Computed values

orthorhombic Pd4Hf2ScGe4 (space group Immm, no. 71) was studied in r2SCAN, where its colour CIELAB (L*) equals 75, its colour CIELAB (a*) equals 2, its colour CIELAB (b*) equals -3 and its colour CIELAB (C*) equals 3.
Within r²SCAN+rVV10, Y3Bi2Se (space group P-3m1) is found to have a colour CIELAB (L*) of 69, a colour CIELAB (a*) of -2, a colour CIELAB (b*) of 1 and a colour CIELAB (C*) of 2.
Within r2SCAN, orthorhombic Zn2PtMg (space group Pmmn, no. 59) is found to have a colour CIELAB (L*) of 84, a colour CIELAB (a*) of 0.00, a colour CIELAB (b*) of 22 and a colour CIELAB (C*) of 22.
Within r2SCAN, tetragonal AlTa5Si2 (space group I4/mcm, no. 140) is found to have a colour CIELAB (L*) of 76, a colour CIELAB (a*) of 0.00, a colour CIELAB (b*) of 4 and a colour CIELAB (C*) of 4.